{"compound": "MgCdS2", "space_group": "Pna21", "method": "HSE06", "calculated bandgap [eV]": 3.34}
{"compound": "hexagonal Nb₃Ge₂N₂", "space_group": "P-6m2, #187", "method": "r2SCAN", "E_form [eV/atom]": -0.68}